First-principles data

We ran PBE+D3(BJ) on FeNbS4 (P-6m2, hexagonal) (AFM stacking of FM (10-10) layers) and found that its net magnetization is 0.0 μ_B/atom.